Relaxed structures from a DFT study of Ge on Hf's site near the interface of monoclinic HfO2(001) on amorphous SiO2

They can include metastable forms and reference structures, such as a clean host or a free molecule. Learned potentials proposed many of the starting structures, and made any amorphous part.

A periodic cell (GeHf49O178Si39, charge +2), relaxed in r2SCAN:
267
Lattice="11.4649 0 0 0.1224 11.5557 0 0 0 26.6217" pbc="T T T"
O 10.483 1.82 0.047
O 0.541 4.044 0.014
O 1.027 6.672 0.056
O 7.953 8.902 0.15
O 3.467 11.277 0.106
O 5.813 4.424 0.224
O 2.956 8.601 0.212
Ge 4.574 5.777 0.335
O 2.78 2.239 0.496
O 5.673 7.064 0.507
O 0.617 9.232 0.505
O 7.44 0.252 0.584
O 9.624 5.232 0.586
Hf 5.675 11.346 0.62
Hf 10.024 9.001 0.967
Hf 7.675 4.553 1.123
Hf 0.747 2.223 1.197
Hf 9.111 0.797 1.354
Hf 4.621 3.022 1.445
O 3.702 4.928 1.623
Hf 0.18 5.594 1.557
Hf 2.384 10.064 1.588
O 8.207 2.744 1.658
Hf 6.842 8.042 1.71
O 1.161 0.318 1.773
O 5.811 9.738 1.872
O 10.628 7.342 1.993
O 5.44 1.394 2.377
O 7.719 6.118 2.415
O 10.084 10.696 2.381
O 0.929 3.759 2.514
O 10.76 1.774 2.696
O 6.246 4.005 2.726
O 3.182 8.495 2.709
O 8.602 8.649 2.727
O 3.825 10.988 2.807
O 1.594 6.253 2.889
O 8.127 0.594 3.246
O 3.484 2.859 3.184
O 10.345 5.125 3.24
O 1.13 9.743 3.281
O 5.837 7.559 3.433
Hf 0.174 0.021 3.639
Hf 7.122 2.311 3.655
Hf 2.563 4.664 3.716
Hf 9.508 6.954 3.708
Hf 4.792 9.354 3.751
Hf 3.94 1.044 4.051
Hf 10.842 3.369 4.128
Hf 6.288 5.672 4.145
Hf 1.748 7.938 4.142
Hf 8.646 10.322 4.083
O 1.905 0.794 4.41
O 6.637 10.034 4.44
O 8.829 3.064 4.453
O 4.299 5.371 4.461
O 11.198 7.571 4.58
O 5.849 1.338 5.021
O 10.517 10.569 5.046
O 1.298 3.663 5.088
O 8.198 5.933 5.086
O 3.649 8.249 5.2
O 11.124 1.489 5.323
O 6.576 3.794 5.341
O 2.059 6.085 5.43
O 8.924 8.4 5.373
O 4.352 10.74 5.357
O 3.569 2.062 5.901
O 8.256 11.32 5.906
O 10.48 4.377 5.957
O 5.943 6.599 6.018
O 1.349 8.978 5.951
Hf 1.564 1.743 6.282
Hf 8.462 4.069 6.321
Hf 10.82 8.633 6.346
Hf 6.269 10.964 6.289
Hf 3.922 6.365 6.377
Hf 9.883 0.431 6.697
Hf 5.308 2.754 6.7
Hf 0.749 5.071 6.788
Hf 7.685 7.353 6.769
Hf 3.1 9.662 6.761
O 2.114 11.451 7.041
O 8.941 2.246 7.106
O 4.358 4.538 7.134
O 6.692 9.126 7.092
O 11.299 6.864 7.235
O 6.194 1.052 7.646
O 1.635 3.36 7.706
O 10.868 10.291 7.652
O 8.56 5.658 7.752
O 3.986 7.951 7.787
O 0.075 1.307 7.941
O 4.766 10.52 7.936
O 6.995 3.637 7.971
O 2.43 5.918 8.047
O 9.334 8.206 8.027
O 8.81 0.095 8.51
O 4.274 2.435 8.536
O 11.144 4.719 8.634
O 2.011 9.313 8.566
O 6.648 7.036 8.677
Hf 7.894 1.885 8.89
Hf 5.659 8.808 8.94
Hf 1.062 11.134 8.876
Hf 3.317 4.203 8.959
Hf 10.215 6.527 9.066
Hf 4.689 0.601 9.277
Hf 9.372 9.845 9.35
Hf 0.142 2.899 9.367
Hf 7.088 5.206 9.42
Hf 2.479 7.527 9.448
O 2.685 0.281 9.645
O 7.386 9.551 9.712
O 9.62 2.459 9.861
O 5.077 4.901 9.859
O 0.505 7.121 9.926
O 6.578 0.846 10.246
O 11.264 10.116 10.223
O 2.021 3.163 10.299
O 8.951 5.391 10.4
O 4.406 7.739 10.415
O 0.441 0.997 10.539
O 7.313 3.302 10.523
O 5.133 10.229 10.51
O 2.805 5.597 10.639
O 9.651 7.942 10.724
O 4.303 1.601 11.081
O 8.963 10.973 11.124
O 2.098 8.783 11.176
O 11.257 3.849 11.288
Hf 2.3 1.2 11.521
O 6.703 6.11 11.531
Hf 9.202 3.642 11.591
Hf 4.709 5.903 11.643
Hf 7.055 10.491 11.584
Hf 11.516 8.305 11.709
Hf 10.612 0.015 11.847
Hf 6.121 2.204 11.791
Hf 3.917 9.431 11.926
Hf 1.583 4.555 11.992
O 2.993 11.079 12.277
Hf 8.387 7.046 12.37
O 7.477 8.765 12.35
O 4.981 3.844 12.494
O 1.478 6.99 12.577
O 10.95 9.87 12.732
O 9.633 1.671 12.802
O 7.2 0.687 12.872
O 2.523 2.876 12.853
O 7.606 3.092 13.036
O 4.047 7.684 13.039
O 0.712 0.651 13.141
O 9.387 4.948 13.095
O 5.445 10.513 13.077
O 10.466 7.124 13.16
O 3.248 5.394 13.254
O 4.754 1.576 13.618
Si 3.983 3.078 13.563
O 0.546 4.978 13.627
Si 2.735 6.891 13.628
Si 8.239 1.723 13.654
Si 10.582 5.654 13.948
Si 5.035 0.035 14.264
O 1.592 9.821 14.265
O 8.104 6.953 14.356
Si 0.844 11.297 14.48
O 3.877 3.533 15.061
O 2.301 7.403 15.094
O 3.933 10.985 15.081
O 10.806 11.05 15.085
O 8.196 1.69 15.27
O 6.154 0.233 15.391
O 10.436 5.399 15.538
Si 1.591 8.8 15.546
O 8.946 9.157 15.551
O 1.56 0.433 15.7
Si 8.247 7.693 15.778
O 11.5 8.627 15.918
Si 10.351 9.789 16.02
Si 6.893 1.382 16.247
Si 2.914 11.118 16.32
O 5.986 2.727 16.421
O 6.782 7.838 16.414
Si 4.603 3.587 16.498
O 2.412 9.607 16.698
O 4.796 5.16 16.786
O 9.084 6.935 16.97
Si 10.297 5.875 17.091
O 3.528 2.974 17.522
O 10.272 10.293 17.533
O 3.455 0.323 17.564
O 0.213 6.57 17.565
O 7.225 0.781 17.705
O 4.6 7.712 17.679
Si 6.112 8.316 17.793
O 6.353 9.903 17.857
Si 4.241 6.147 17.954
O 10.036 4.724 18.243
O 2.666 5.98 18.159
Si 3.101 1.687 18.384
O 1.528 1.678 18.709
Si 7.059 11.077 18.72
Si 1.245 6.376 18.792
Si 10.092 10.571 19.104
O 6.708 7.701 19.188
O 5.041 5.662 19.274
O 8.491 10.681 19.383
O 10.763 0.367 19.472
O 1.375 7.734 19.637
O 4.014 1.735 19.698
Si 10.741 4.394 19.707
O 0.681 5.198 19.744
Si 0.405 1.467 19.864
O 5.968 11.373 19.872
O 11.044 2.841 19.979
O 10.774 9.376 19.972
Si 6.204 6.444 20.069
O 7.444 5.474 20.372
Si 0.769 8.92 20.525
O 1.84 10.147 20.473
Si 4.845 0.776 20.69
O 9.842 4.857 20.98
O 1.204 1.023 21.23
O 5.86 1.69 21.543
O 5.526 6.835 21.507
O 3.704 0 21.571
Si 8.371 4.982 21.599
Si 2.221 11.258 21.603
O 5.266 4.193 21.977
O 0.646 8.464 22.085
O 7.785 3.551 22.156
Si 6.277 2.986 22.373
Si 5.05 5.694 22.543
O 8.302 6.093 22.811
O 3.528 5.812 23.027
O 1.761 10.629 23.053
Si 0.857 9.311 23.446
O 6.07 2.503 23.924
O 5.937 5.808 23.908
O 10.875 9.725 24.03
Si 7.367 6.51 24.073
O 10.164 0.638 24.28
O 1.603 4.815 24.299
O 7.166 8.079 24.335
O 11.305 2.932 24.366
Si 3.15 5.129 24.439
O 8.339 10.339 24.473
O 3.577 1.323 24.608
O 1.517 8.417 24.633
O 4.005 3.805 24.826
O 10.572 5.393 24.76
Si 9.864 10.707 24.787
Si 4.794 2.394 24.881
Si 0.286 4.336 25.039
Si 11.108 1.566 25.158
Si 7.317 9.381 25.293
O 8.038 5.87 25.445
O 3.511 6.14 25.649
O 1.128 1.003 25.654
O 5.97 10.178 25.66
Si 9.623 6.128 25.825
Si 2.745 1.016 25.967
O 10.002 7.661 26.008
Si 1.513 8.139 26.232
O 5.261 1.883 26.381
O 10.005 10.754 26.415

A periodic cell (GeHf49O178Si39), relaxed in r2SCAN:
267
Lattice="11.4649 0 0 0.1224 11.5557 0 0 0 26.6217" pbc="T T T"
O 0.497 3.996 0.023
O 0.954 6.557 0.007
O 10.467 1.785 0.086
O 7.922 8.855 0.145
O 3.388 11.188 0.058
O 6.113 4.18 0.249
O 2.949 8.173 0.327
O 2.771 2.214 0.492
O 9.632 5.279 0.538
Ge 3.867 6.578 0.5
O 0.704 9.194 0.501
O 7.434 0.227 0.628
O 5.523 7.041 0.583
Hf 5.656 11.393 0.691
Hf 10.005 8.99 0.969
Hf 0.762 2.205 1.206
Hf 7.727 4.512 1.205
Hf 4.701 3.219 1.324
Hf 9.098 0.788 1.403
O 3.624 5.128 1.52
Hf 0.129 5.557 1.565
Hf 2.385 10.031 1.621
Hf 6.803 8.003 1.697
O 1.172 0.284 1.774
O 8.273 2.705 1.778
O 5.812 9.728 1.888
O 10.62 7.341 1.987
O 5.45 1.506 2.327
O 7.712 6.174 2.44
O 10.096 10.695 2.393
O 0.914 3.762 2.519
O 10.786 1.759 2.724
O 8.596 8.668 2.715
O 6.259 4.052 2.783
O 3.22 8.514 2.762
O 3.861 11.046 2.751
O 1.559 6.281 2.881
O 3.528 2.979 3.129
O 10.291 5.112 3.225
O 8.117 0.583 3.282
O 1.144 9.753 3.275
O 5.843 7.596 3.473
Hf 0.187 0.026 3.649
Hf 7.124 2.328 3.664
Hf 2.555 4.703 3.708
Hf 9.491 6.975 3.706
Hf 4.796 9.391 3.768
Hf 3.947 1.141 3.978
Hf 10.838 3.372 4.143
Hf 8.651 10.319 4.097
Hf 6.286 5.708 4.158
Hf 1.767 7.955 4.159
O 1.919 0.853 4.372
O 8.836 3.057 4.494
O 4.289 5.421 4.458
O 6.649 10.051 4.457
O 11.194 7.586 4.572
O 5.835 1.351 5
O 1.296 3.698 5.082
O 8.202 5.951 5.102
O 10.525 10.586 5.052
O 3.666 8.266 5.238
O 11.142 1.503 5.338
O 4.345 10.774 5.341
O 6.582 3.809 5.365
O 2.056 6.119 5.437
O 8.926 8.416 5.376
O 3.573 2.122 5.852
O 1.348 9.013 5.927
O 8.261 11.334 5.923
O 10.482 4.402 5.956
O 5.947 6.608 6.047
Hf 1.583 1.765 6.276
Hf 8.463 4.082 6.337
Hf 10.832 8.647 6.344
Hf 6.263 10.985 6.284
Hf 3.922 6.391 6.393
Hf 9.89 0.444 6.707
Hf 5.301 2.777 6.7
Hf 0.754 5.091 6.792
Hf 7.688 7.37 6.783
Hf 3.102 9.679 6.761
O 2.132 11.485 7.032
O 8.956 2.264 7.124
O 4.364 4.558 7.143
O 6.697 9.146 7.098
O 11.306 6.885 7.24
O 6.195 1.076 7.639
O 10.868 10.304 7.647
O 1.638 3.376 7.699
O 8.567 5.675 7.765
O 3.994 7.971 7.806
O 4.771 10.54 7.932
O 0.086 1.315 7.951
O 7.002 3.652 7.986
O 9.339 8.217 8.037
O 2.434 5.936 8.051
O 8.811 0.105 8.518
O 4.25 2.441 8.518
O 1.995 9.325 8.516
O 11.143 4.731 8.625
O 6.657 7.053 8.686
Hf 7.9 1.899 8.897
Hf 5.66 8.827 8.949
Hf 1.074 11.14 8.877
Hf 3.315 4.23 8.975
Hf 10.222 6.54 9.076
Hf 4.694 0.619 9.278
Hf 0.152 2.915 9.37
Hf 7.094 5.225 9.434
Hf 9.376 9.858 9.357
Hf 2.491 7.575 9.466
O 2.698 0.268 9.666
O 7.39 9.549 9.73
O 9.627 2.461 9.864
O 5.089 4.905 9.864
O 0.522 7.12 9.928
O 6.583 0.856 10.242
O 11.256 10.147 10.207
O 2.017 3.193 10.298
O 8.957 5.399 10.406
O 4.43 7.75 10.411
O 7.324 3.311 10.532
O 5.13 10.248 10.515
O 0.453 1.011 10.551
O 2.826 5.619 10.644
O 9.685 7.933 10.739
O 4.31 1.64 11.064
O 2.107 8.855 11.12
O 8.964 10.973 11.139
O 11.247 3.885 11.262
Hf 2.31 1.22 11.528
O 6.713 6.129 11.532
Hf 9.209 3.643 11.592
Hf 4.708 5.931 11.639
Hf 7.057 10.468 11.605
Hf 0.114 8.261 11.723
Hf 6.126 2.206 11.791
Hf 10.75 11.545 11.838
Hf 3.855 9.476 11.909
Hf 1.552 4.602 12.036
Hf 8.417 7.041 12.383
O 7.529 8.77 12.382
O 3.026 11.158 12.356
O 5.005 3.858 12.497
O 1.467 6.889 12.583
O 10.993 9.844 12.721
O 9.636 1.667 12.795
O 2.533 2.896 12.845
O 7.204 0.678 12.876
O 7.603 3.083 13.047
O 4.011 7.722 13.016
O 9.356 4.938 13.106
O 5.459 10.506 13.09
O 0.688 0.661 13.16
O 10.491 7.072 13.177
O 3.289 5.398 13.283
Si 3.991 3.099 13.546
O 4.771 1.591 13.605
Si 8.246 1.715 13.644
Si 2.72 6.89 13.603
O 0.482 4.786 13.667
Si 10.592 5.586 13.953
Si 5.029 0.046 14.245
O 1.599 9.826 14.273
O 8.111 6.944 14.372
Si 0.832 11.294 14.479
O 3.871 3.496 15.064
O 2.308 7.404 15.085
O 3.93 11.019 15.089
O 10.796 11.03 15.091
O 8.204 1.681 15.268
O 6.138 0.247 15.392
Si 1.604 8.796 15.542
O 10.421 5.387 15.558
O 8.946 9.144 15.598
O 1.534 0.423 15.72
Si 8.249 7.67 15.787
O 11.515 8.622 15.934
Si 10.36 9.774 16.033
Si 6.896 1.385 16.234
Si 2.906 11.122 16.318
O 6.003 2.74 16.431
O 6.778 7.804 16.424
Si 4.607 3.584 16.485
O 4.772 5.168 16.747
O 2.426 9.603 16.699
O 9.072 6.922 17.002
Si 10.288 5.864 17.097
O 3.55 2.978 17.536
O 10.303 10.289 17.55
O 3.435 0.322 17.577
O 0.2 6.567 17.582
O 7.226 0.777 17.697
O 4.595 7.711 17.686
Si 6.117 8.298 17.795
Si 4.232 6.142 17.929
O 6.385 9.881 17.851
O 2.659 5.984 18.162
O 10.042 4.71 18.259
Si 3.113 1.692 18.392
O 1.542 1.711 18.734
Si 7.072 11.069 18.707
Si 1.239 6.38 18.798
Si 10.111 10.58 19.114
O 5.047 5.622 19.226
O 6.695 7.681 19.197
O 8.507 10.694 19.382
O 10.781 0.38 19.479
O 1.373 7.741 19.64
O 4.033 1.728 19.703
Si 10.741 4.398 19.725
O 0.681 5.206 19.761
Si 0.422 1.478 19.886
O 5.965 11.342 19.852
O 11.055 2.848 20.018
O 10.789 9.397 20.002
Si 6.186 6.406 20.052
O 7.427 5.436 20.355
Si 0.786 8.925 20.543
O 1.863 10.147 20.486
Si 4.872 0.766 20.684
O 9.832 4.871 20.986
O 1.224 1.018 21.244
O 5.932 1.664 21.499
O 5.469 6.785 21.47
O 3.73 0.003 21.578
Si 8.357 4.998 21.603
Si 2.245 11.255 21.621
O 5.283 4.141 21.936
O 0.675 8.459 22.099
O 7.798 3.565 22.19
Si 6.297 2.956 22.371
Si 5.034 5.634 22.519
O 8.27 6.161 22.754
O 3.503 5.668 22.978
O 1.786 10.617 23.064
Si 0.868 9.307 23.468
O 6.036 2.438 23.895
O 5.94 5.789 23.855
Si 7.338 6.556 24.042
O 10.876 9.732 24.004
O 10.126 0.619 24.304
O 1.624 4.644 24.309
O 7.054 8.116 24.311
O 11.188 2.927 24.391
Si 3.154 5.058 24.439
O 8.329 10.308 24.489
O 3.526 1.316 24.587
O 10.613 5.429 24.733
O 1.531 8.422 24.656
Si 9.854 10.677 24.801
Si 4.775 2.35 24.879
O 4.057 3.795 24.906
Si 0.26 4.31 25.05
Si 11.064 1.553 25.186
Si 7.271 9.387 25.314
O 8.079 5.967 25.369
O 3.45 6.212 25.487
O 1.099 1.011 25.646
O 5.95 10.212 25.706
Si 9.648 6.186 25.783
Si 2.723 0.988 25.969
O 10.047 7.716 25.975
Si 1.446 8.024 26.226
O 5.203 1.807 26.363
O 10.019 10.711 26.419

A periodic cell (GeHf49O178Si39, charge -1, net moment 1 μB), relaxed in r2SCAN:
267
Lattice="11.4649 0 0 0.1224 11.5557 0 0 0 26.6217" pbc="T T T"
O 0.506 4.031 0.036
O 10.463 1.813 0.083
O 0.999 6.655 0.06
O 7.917 8.862 0.13
O 3.416 11.261 0.054
O 2.927 8.532 0.177
O 6.163 4.093 0.261
O 2.761 2.249 0.489
O 9.636 5.286 0.531
O 0.613 9.248 0.491
O 7.415 0.221 0.649
O 5.602 6.897 0.603
Hf 5.626 11.369 0.707
Ge 3.838 6.61 0.751
Hf 10.009 8.998 0.958
Hf 0.761 2.213 1.207
Hf 7.746 4.493 1.222
Hf 9.093 0.778 1.392
Hf 4.725 3.171 1.352
Hf 0.161 5.588 1.556
Hf 2.389 10.037 1.564
O 3.639 4.892 1.662
Hf 6.814 7.957 1.666
O 1.171 0.299 1.765
O 8.298 2.69 1.798
O 5.808 9.672 1.865
O 10.618 7.343 1.987
O 5.491 1.461 2.359
O 10.095 10.689 2.385
O 0.92 3.754 2.521
O 7.745 6.155 2.472
O 10.792 1.751 2.727
O 3.21 8.518 2.738
O 8.601 8.655 2.718
O 3.896 11.028 2.714
O 6.287 4.031 2.804
O 1.583 6.26 2.887
O 3.535 2.868 3.191
O 10.313 5.107 3.223
O 8.136 0.567 3.293
O 1.134 9.732 3.253
O 5.846 7.562 3.463
Hf 0.199 0.001 3.63
Hf 2.62 4.652 3.646
Hf 7.138 2.302 3.671
Hf 9.495 6.958 3.694
Hf 4.803 9.35 3.734
Hf 3.969 1.072 3.997
Hf 10.863 3.364 4.129
Hf 1.773 7.941 4.131
Hf 8.659 10.296 4.082
Hf 6.306 5.689 4.158
O 1.932 0.79 4.393
O 6.653 10.037 4.446
O 8.852 3.046 4.499
O 4.314 5.384 4.478
O 11.203 7.571 4.569
O 5.857 1.318 5.027
O 10.53 10.56 5.047
O 1.314 3.657 5.08
O 8.214 5.929 5.116
O 3.671 8.233 5.221
O 11.146 1.478 5.335
O 4.352 10.732 5.331
O 6.594 3.781 5.378
O 2.067 6.095 5.435
O 8.931 8.394 5.378
O 3.589 2.062 5.89
O 1.357 8.996 5.918
O 8.27 11.304 5.929
O 10.498 4.386 5.956
O 5.957 6.593 6.05
Hf 1.59 1.743 6.26
Hf 8.48 4.06 6.328
Hf 10.843 8.626 6.327
Hf 6.273 10.963 6.27
Hf 3.926 6.365 6.376
Hf 9.901 0.42 6.69
Hf 5.311 2.75 6.7
Hf 3.108 9.653 6.741
Hf 0.777 5.068 6.765
Hf 7.699 7.347 6.776
O 2.138 11.457 7.039
O 8.966 2.24 7.125
O 4.371 4.533 7.146
O 6.705 9.123 7.098
O 11.314 6.862 7.233
O 10.877 10.285 7.642
O 6.207 1.052 7.651
O 1.651 3.358 7.702
O 8.576 5.656 7.77
O 4.001 7.954 7.798
O 0.095 1.297 7.947
O 4.778 10.523 7.927
O 7.016 3.632 7.991
O 2.444 5.92 8.05
O 9.349 8.198 8.035
O 8.824 0.086 8.519
O 4.271 2.426 8.537
O 2 9.3 8.509
O 11.152 4.71 8.623
O 6.664 7.034 8.69
Hf 7.91 1.876 8.889
Hf 5.667 8.807 8.934
Hf 1.084 11.118 8.862
Hf 3.321 4.209 8.965
Hf 10.234 6.517 9.058
Hf 4.706 0.596 9.272
Hf 9.382 9.839 9.343
Hf 0.161 2.897 9.357
Hf 7.103 5.204 9.423
Hf 2.497 7.556 9.449
O 2.708 0.244 9.669
O 7.396 9.534 9.725
O 9.635 2.442 9.867
O 5.096 4.891 9.864
O 0.528 7.107 9.921
O 6.59 0.835 10.247
O 11.259 10.124 10.202
O 2.021 3.171 10.299
O 8.961 5.383 10.408
O 4.431 7.73 10.408
O 0.459 0.99 10.542
O 7.33 3.292 10.532
O 5.136 10.228 10.51
O 2.828 5.596 10.639
O 9.688 7.914 10.736
O 4.318 1.614 11.071
O 2.109 8.847 11.111
O 8.967 10.957 11.136
O 11.253 3.87 11.261
Hf 2.316 1.201 11.518
O 6.715 6.115 11.534
Hf 9.215 3.63 11.583
Hf 4.712 5.92 11.625
Hf 7.061 10.453 11.595
Hf 0.115 8.253 11.705
Hf 6.132 2.191 11.784
Hf 10.751 11.533 11.823
Hf 3.853 9.463 11.898
Hf 1.556 4.585 12.024
Hf 8.42 7.026 12.368
O 7.535 8.756 12.377
O 3.031 11.145 12.365
O 5.007 3.842 12.492
O 1.464 6.88 12.569
O 11.003 9.837 12.715
O 9.64 1.649 12.799
O 2.535 2.881 12.842
O 7.206 0.664 12.877
O 7.607 3.071 13.046
O 4.004 7.725 13.021
O 0.691 0.655 13.146
O 9.362 4.927 13.102
O 5.464 10.491 13.086
O 10.492 7.068 13.177
O 3.292 5.394 13.273
Si 3.993 3.083 13.537
O 4.769 1.577 13.613
Si 8.248 1.702 13.64
Si 2.715 6.883 13.59
O 0.49 4.78 13.664
Si 10.598 5.58 13.941
Si 5.027 0.028 14.238
O 1.594 9.813 14.266
O 8.091 6.932 14.363
Si 0.829 11.283 14.459
O 3.872 3.501 15.05
O 2.286 7.39 15.075
O 3.933 10.995 15.088
O 10.789 11.031 15.067
O 8.196 1.672 15.268
O 6.134 0.231 15.39
O 10.421 5.389 15.548
Si 1.589 8.783 15.532
O 8.934 9.14 15.568
O 1.531 0.408 15.704
Si 8.23 7.671 15.768
O 11.499 8.628 15.93
Si 10.342 9.779 16.007
Si 6.885 1.375 16.227
Si 2.897 11.104 16.306
O 5.988 2.728 16.427
O 6.766 7.826 16.42
Si 4.593 3.573 16.478
O 2.414 9.587 16.691
O 4.765 5.152 16.761
O 9.051 6.923 16.985
Si 10.27 5.87 17.081
O 3.52 2.963 17.51
O 10.26 10.316 17.515
O 3.417 0.306 17.569
O 0.171 6.583 17.58
O 7.209 0.774 17.695
O 4.57 7.704 17.658
Si 6.085 8.305 17.786
Si 4.206 6.139 17.923
O 6.332 9.892 17.855
O 2.628 5.979 18.136
O 10.022 4.71 18.234
Si 3.08 1.68 18.371
O 1.506 1.695 18.701
Si 7.039 11.073 18.707
Si 1.216 6.383 18.788
Si 10.078 10.581 19.084
O 4.995 5.643 19.242
O 6.647 7.696 19.196
O 8.475 10.68 19.369
O 10.741 0.38 19.467
O 1.368 7.74 19.632
O 3.991 1.73 19.687
Si 10.714 4.399 19.704
O 0.655 5.207 19.746
Si 0.391 1.475 19.862
O 10.767 9.384 19.94
O 5.947 11.369 19.859
O 11.031 2.848 19.987
Si 6.139 6.426 20.065
O 7.388 5.459 20.34
Si 0.757 8.931 20.515
O 1.83 10.156 20.459
Si 4.836 0.786 20.681
O 9.795 4.867 20.953
O 1.196 1.025 21.217
O 5.873 1.712 21.488
O 5.438 6.81 21.484
O 3.695 0.007 21.563
Si 8.326 5.021 21.584
Si 2.21 11.258 21.605
O 5.214 4.18 21.965
O 0.607 8.48 22.065
O 7.746 3.598 22.169
Si 6.244 2.996 22.375
Si 5.013 5.678 22.568
O 8.279 6.196 22.718
O 1.738 10.621 23.035
O 3.521 5.786 23.109
Si 0.797 9.322 23.443
O 6.026 2.456 23.891
O 5.983 5.796 23.854
Si 7.367 6.581 24.029
O 10.81 9.783 23.96
O 10.109 0.668 24.305
O 7.078 8.14 24.29
O 11.224 2.957 24.393
O 1.68 4.672 24.365
O 8.288 10.362 24.484
O 3.5 1.395 24.568
Si 3.195 5.141 24.574
O 1.424 8.412 24.611
O 10.656 5.458 24.736
Si 9.814 10.728 24.795
Si 4.776 2.387 24.898
O 4.109 3.852 24.951
Si 0.298 4.337 25.061
Si 11.068 1.584 25.189
O 8.112 5.969 25.332
Si 7.259 9.405 25.313
O 1.097 1.024 25.641
O 3.462 6.235 25.677
O 5.929 10.209 25.706
Si 9.665 6.194 25.78
Si 2.727 1.039 25.962
O 10.042 7.727 25.967
Si 1.453 8.128 26.215
O 5.192 1.777 26.355
O 9.979 10.748 26.41
